Calculated properties

BLYP predicts that a (110) slab of fcc indium (film 8.5 angstroms in thickness) has a surface energy γ of 0.15 J/m2. Measurements on In (I4/mmm) find a mean surface energy of 0.63 J/m² (generally measured just below melting point).
PET-MAD-S 1.6 (machine-learned potential) predicts that the (100) surface of NbP2 (C2/m) (15.4 Å film) has a surface energy γ of 2.20 J/m2.
r²SCAN+rVV10 predicts that a (010) slab of cesium triiodide (CsI3) (Pnma) (film 10.2 angstroms in thickness) (remark: doubtful: it includes the strain energy of another functional's geometry) has a surface energy γ of 0.14 J/m2.
DFT-PBEsol predicts that a (111) slab of vacancy-ordered double perovskite cesium hexachlorostannate (film 17.9 angstroms in thickness) has a surface energy γ of 0.07 J/m2.
RPBE gives a (110) slab of rock-salt tantalum carbide (Fm-3m) (film 11.0 angstroms in thickness) (remark: doubtful: it includes the strain energy of another functional's geometry) a surface energy γ of 2.97 J/m2. Experiment gives TaC (phase not stated) a mean surface energy of 1.29 J/m² (1373 K).
PBEsol+D3 gives the (11-20) surface of wurtzite CdS (P63mc) (6.2 Å film) a surface energy γ of 0.66 J/m2.
DFT-PBE gives a (0001) slab of Ga3Ni2 (P-3m1) (film 9.9 angstroms in thickness) a surface energy γ of 1.35 J/m2.
DFT-PBE gives the (100) surface of W2Ga5 (P4/mbm) (13.6 Å film) (remark: doubtful: it includes the strain energy of another functional's geometry) a surface energy γ of 1.43 J/m2.
DFT-PBE gives the (11-20) surface of InTiAs2 (P3m1) (6.3 Å film) a surface energy γ of 0.37 J/m2.
DFT-PBE predicts that the (010) surface of HfTiO4 (P21/m) (3.6 Å film) has a surface energy γ of 0.43 J/m2.
DFT-PBEsol gives a (010) slab of MoTi (Cmmm) (film 7.0 angstroms in thickness) (remark: doubtful: it includes the strain energy of another functional's geometry) a surface energy γ of 2.54 J/m2.
DFT-PBE predicts that a (11-20) slab of Mg3O2Se (P-3m1) (film 9.9 angstroms in thickness) has a surface energy γ of 0.36 J/m2.